Simulation summary

Ca2SrZr2O7 [I4/mmm]
functional: r2SCAN+D3(BJ)
lowest optical phonon frequency at Γ (imaginary shown as negative): -121.2 cm^-1
mean electronic dielectric constant ε∞: 4.012
n_avg (long-wavelength limit, mean over directions): 2.003
refractive index difference ne − no: 0.034

WO3 [Pbcm]
functional: HISS+SOC
calculated electronic band gap: 3.2 eV
observed: WO3 (P21/c): band gap = 2.7 eV (indirect)

tetragonal Zr-Mo-Au compound Zr2MoAu [P4/mmm, No. 123], +0.75% shear strain between [100] and [001]
functional: r2SCAN
lowest optical phonon frequency at Γ (imaginary shown as negative): 101.5 cm^-1

rhombohedral Cs2K2ZnP2 (cesium potassium zinc phosphide) [R-3m, No. 166]
functional: PBEsol
formation enthalpy: -0.4 eV atom⁻¹

tetragonal PbSnZn2Te4 (lead tin zinc telluride) [I-4, No. 82]
functional: PET-OMAD-S (machine-learned potential)
remark: doubtful: the cell is unstable against strain in DFT
c11: 53.88 GPa
c12: 41.14 GPa
c13: 28.93 GPa
c33: 20.27 GPa
c44: 5.52 GPa

Y2TiInN [P4/mmm]
functional: r2SCAN+rVV10
formation enthalpy: -1.1 eV atom⁻¹

trigonal Sc3As2S [P-3m1, No. 164], +3.6% biaxial strain in the (0001) plane
functional: LDA
remark: without LO-TO splitting
highest optical phonon frequency at Γ: 292 cm^-1

monoclinic Ca2Os2Si2C [C2/m, No. 12]
functional: r2SCAN+SOC
V/N: 17 Å^3/atom

monoclinic Mo2S2SeTe [Cm, No. 8], -1% biaxial strain in the (100) plane
functional: r2SCAN+D3(BJ)
remark: without LO-TO splitting
highest optical phonon frequency at Γ: 436 cm^-1

Zr5Ta [P-62m]
functional: HSE06
remark: doubtful: the cell is unstable against strain in DFT
c44: 36.03 GPa
ν_VRH: 0.376
polycrystalline longitudinal sound velocity: 4.391 km s⁻¹
transverse wave speed cT in a polycrystalline solid: 1.957 km s⁻¹
θD^el: 233.0 K

In2AlN3 [P3m1], -1.5% uniaxial strain along [0001], other dimensions held
functional: AM05
energy difference ΔE with respect to the unstrained lattice: 3.187 meV atom⁻¹
axial stress under uniaxial loading (tensile positive): -4.735 GPa

Mg3GeN [Pm-3m]
functional: PET-MAD-S 1.6 (machine-learned potential)
V/N: 15 Å^3/atom